## La4AsS3(1 0 0) surface (space group I4/mmm, #139), La4AsS3 termination above La4AsS3
r²SCAN+rVV10 results
perpendicular relaxation of the outermost sulfur atoms away from the slab's central plane: 0.02 Å
perpendicular relaxation of the outermost lanthanum atoms away from the slab's central plane: -0.15 Å
perpendicular relaxation of the outermost arsenic atoms away from the slab's central plane: 0.19 Å

## BaPd2O3 (space group I41/amd), (110) surface, ending in half a plane of Pd over BaO3
r²SCAN results
perpendicular relaxation of the outermost palladium atoms away from the slab's central plane: -1.10 Å

## YAgSe2 (space group P212121), (010) surface, ending in Se over Se and YAg
r²SCAN results
perpendicular relaxation of the outermost selenium atoms away from the slab's central plane: 0.05 Å

## Sr3NF3(1 1 0) surface (space group Pm-3m, #221), a half-occupied layer of Sr2F2 termination above SrNF
r²SCAN results
remark: The ionisation energy lies outside the usual range, so it may be wrong
perpendicular relaxation of the outermost strontium atoms away from the slab's central plane: -0.23 Å
perpendicular relaxation of the outermost fluorine atoms away from the slab's central plane: 0.01 Å

## TmCuSi (space group P63/mmc), (10-10) surface, ending in half a plane of Tm over CuSi
r²SCAN results
perpendicular relaxation of the outermost thulium atoms away from the slab's central plane: -0.23 Å

## titanium(0 0 1) surface (space group Fmmm, #69), Ti termination above Ti
r²SCAN results
perpendicular relaxation of the outermost titanium atoms away from the slab's central plane: -0.17 Å

## TmPdAl(0 0 1) surface (space group Pnma, #62), Tm termination above Pd
r²SCAN results
perpendicular relaxation of the outermost thulium atoms away from the slab's central plane: -0.12 Å

## orthorhombic strontium bismuth tantalate(1 0 0) surface (space group Cmc21, #36), a half-occupied layer of O termination above Bi
r²SCAN results
perpendicular relaxation of the outermost oxygen atoms away from the slab's central plane: 0.01 Å

## Au4Ga3(1 0 1) surface (space group I4/mmm, #139), a half-occupied layer of Ga termination above Au
r²SCAN results
perpendicular relaxation of the outermost gallium atoms away from the slab's central plane: -0.81 Å

## MgSeO3·2H2O(0 0 1) surface (space group P21/c, #14), O termination above OH
r²SCAN results
perpendicular relaxation of the outermost oxygen atoms away from the slab's central plane: -0.37 Å

## Sr6Sc2Al4O15(2 0 1) surface (space group C2, #5), a half-occupied layer of SrO termination above SrAlO
r²SCAN results
perpendicular relaxation of the outermost strontium atoms away from the slab's central plane: -0.03 Å
perpendicular relaxation of the outermost oxygen atoms away from the slab's central plane: -0.03 Å

## Zr3Ge (space group P42/n), (100) surface, ending in Zr over Ge and Zr
r²SCAN results
perpendicular relaxation of the outermost zirconium atoms away from the slab's central plane: -0.13 Å

## SrIrPtSn2(1 0 1) surface (space group P4/nmm, #129), a half-occupied layer of Sr termination above PtSn
r²SCAN results
perpendicular relaxation of the outermost strontium atoms away from the slab's central plane: -0.33 Å

## Pt8In2As(0 0 1) surface (space group P4/mmm, #123), a half-occupied layer of As termination above 2 Pt
r²SCAN results
perpendicular relaxation of the outermost arsenic atoms away from the slab's central plane: -0.28 Å

## BaLaBi2S6 (space group P21/c), (011) surface, ending in S over S
r²SCAN+rVV10 results
perpendicular relaxation of the outermost sulfur atoms away from the slab's central plane: -0.14 Å

## NaCaAlF6 (space group P321), (10-10) surface, ending in F over F, F and Ca
r²SCAN results
perpendicular relaxation of the outermost fluorine atoms away from the slab's central plane: -0.07 Å

## CH3O3PPb(11-20) surface (space group R-3, #148), H termination above a half-occupied layer of H and C
r²SCAN+rVV10 results
perpendicular relaxation of the outermost hydrogen atoms away from the slab's central plane: -0.12 Å

## MgF2 (space group Pbcn), (110) surface, ending in F over Mg
r²SCAN results
perpendicular relaxation of the outermost fluorine atoms away from the slab's central plane: -0.05 Å

## PdSiS3 (space group C2/m), (20-1) surface, ending in S over Pd
r²SCAN+rVV10 results
perpendicular relaxation of the outermost sulfur atoms away from the slab's central plane: 0.02 Å

## Cu7Si (space group Fm-3m), (110) surface, ending in half a plane of Cu over Cu3Si
r²SCAN results
perpendicular relaxation of the outermost copper atoms away from the slab's central plane: -0.20 Å

## Ba10Bi4O3 (space group I4/mmm), (103) surface, ending in half a plane of Ba over BaO
r²SCAN+rVV10 results
perpendicular relaxation of the outermost barium atoms away from the slab's central plane: 0.00 Å

## YGe3(1 1 0) surface (space group Cmcm, #63), Y termination above Ge
r²SCAN results
perpendicular relaxation of the outermost yttrium atoms away from the slab's central plane: -0.22 Å

## TiCo2B4 (space group Immm), (001) surface, ending in Co over B
r²SCAN results
perpendicular relaxation of the outermost cobalt atoms away from the slab's central plane: -0.07 Å

## calcium indate(3 1 1) surface (space group Fd-3m, #227), a half-occupied layer of In termination above 3 O
r²SCAN results
perpendicular relaxation of the outermost indium atoms away from the slab's central plane: -0.41 Å